DFT results

| Compound | Case | Method | Remark | Result |
|---|---|---|---|---|
| Mg solute atom at the Σ3 (112) symmetric tilt grain boundary about [1-10] in fcc Ir | substituting on the most compressed Ir site, one solute atom per 0.72 nm² | r2SCAN | this method missed its lab check | segregation energy from a substitutional site in bulk Ir (negative if bound) 0.27 eV |
| magnesium at the coincidence-lattice interface of iridium (111) with the (0001) face of β-phase Si₃N₄ | substituting on the most open Ir site, one solute atom per 1.60 nm², matched at 25:3 surface cells, rotated by 30°, Si3N4 strained by 3.2% and 3.2% | r2SCAN | not checked against measurements; an idealized interface, with no sites tried inside the Si3N4; the solute relaxes over 1 Å off that site | segregation energy from a substitutional site in bulk Ir (negative if bound) -1.19 eV |
| Ag at the Ir(111)/TiN(111) coincidence interface with Ti-terminated TiN | one solute atom per 1.02 nm², matched at 16:13 surface cells, rotated by 13.9°, TiN strained by 0.8% and 0.8% | r2SCAN | not checked against measurements; an idealized interface, with no sites tried inside the TiN | segregation energy from a substitutional site in bulk Ir (negative if bound) (most stable site) -0.42 eV |
| Ag at the coincidence heterointerface of Ir(111) on Si-terminated 3C-SiC(111) | one solute atom per 0.77 nm², matched at 4:3 surface cells, rotated by 30°, SiC strained by 1.9% and 1.9% | r2SCAN | not checked against measurements; an idealized interface, with no sites tried inside the SiC | segregation energy from a substitutional site in bulk Ir (negative if bound) (most stable site) -0.81 eV |